DFT results

CsCl-type CsI, (110) slab, terminated by CsI over CsI by r2SCAN+rVV10 => occupied surface-state energy relative to the VBM 0.26 eV, bulk CBM minus lowest unoccupied surface-state energy 0.11 eV, average surface stress (f$_{xx}$ + f$_{yy}$)/2 (positive in tension) 0.2 N/m
CaMg$_{2}$N$_{2}$ [P$\bar{3}$m1], (10$\bar{1}$2) slab, terminated by N over Mg by r2SCAN => occupied surface-state energy relative to the VBM 0.18 eV, bulk CBM minus lowest unoccupied surface-state energy 1.18 eV, average surface stress (f$_{xx}$ + f$_{yy}$)/2 (positive in tension) 0.6 N/m
Mg$_{2}$InPN$_{4}$ [Pmn2$_{1}$], (110) slab, terminated by In over N by r2SCAN => occupied surface-state energy relative to the VBM 0.23 eV, bulk CBM minus lowest unoccupied surface-state energy 0.38 eV, average surface stress (f$_{xx}$ + f$_{yy}$)/2 (positive in tension) 0.1 N/m
Ta$_{4}$Rh$_{5}$Sb$_{5}$ [I$\bar{4}$], (110) slab, terminated by half a plane of Sb over Rh by r2SCAN => occupied surface-state energy relative to the VBM 0.44 eV, bulk CBM minus lowest unoccupied surface-state energy 0.48 eV, average surface stress (f$_{xx}$ + f$_{yy}$)/2 (positive in tension) 1.8 N/m
CuSbS$_{3}$ [R$\bar{3}$], (01$\bar{1}$2) slab, terminated by S over Sb by r2SCAN+rVV10 => occupied surface-state energy relative to the VBM 0.40 eV, average surface stress (f$_{xx}$ + f$_{yy}$)/2 (positive in tension) 0.2 N/m
AlSiO3(OH) [P21/c], (10-2) surface, ending in O over O and SiH by r2SCAN => occupied surface-state energy relative to the VBM 0.25 eV, bulk CBM minus lowest unoccupied surface-state energy 0.71 eV, average surface stress (f$_{xx}$ + f$_{yy}$)/2 (positive in tension) -1.4 N/m
brannerite-type MnV2O6 [C2/m], (010) surface, ending in MnV2O6 over MnV2O6 by r2SCAN+U => occupied surface-state energy relative to the VBM 0.11 eV, average surface stress (f$_{xx}$ + f$_{yy}$)/2 (positive in tension) 1.5 N/m
ordered MgTe$_{0.5}$Se$_{0.5}$ [I$\bar{4}$2d], (001) slab, terminated by half a plane of Mg over TeSe by r2SCAN+rVV10 => occupied surface-state energy relative to the VBM 0.32 eV, average surface stress (f$_{xx}$ + f$_{yy}$)/2 (positive in tension) -0.4 N/m
BaS3 [P21212], (010) surface, ending in half a plane of S over S by r2SCAN+rVV10 => occupied surface-state energy relative to the VBM 0.47 eV, average surface stress (f$_{xx}$ + f$_{yy}$)/2 (positive in tension) 0.1 N/m
orthorhombic CaHfO$_{3}$ [Pnma], (100) slab, terminated by 2 O over CaO by r2SCAN => occupied surface-state energy relative to the VBM 0.36 eV, bulk CBM minus lowest unoccupied surface-state energy 0.22 eV, average surface stress (f$_{xx}$ + f$_{yy}$)/2 (positive in tension) 0.6 N/m
SrTi(PO$_{4}$)$_{2}$ [C2/m], (101) slab, terminated by 2 O over 2 O and P by r2SCAN => occupied surface-state energy relative to the VBM 0.49 eV, bulk CBM minus lowest unoccupied surface-state energy 0.10 eV, average surface stress (f$_{xx}$ + f$_{yy}$)/2 (positive in tension) 2.2 N/m
antifluorite Rb$_{2}$Se, (331) slab, terminated by Rb over Se by r2SCAN+rVV10 => occupied surface-state energy relative to the VBM 0.29 eV, average surface stress (f$_{xx}$ + f$_{yy}$)/2 (positive in tension) 0.2 N/m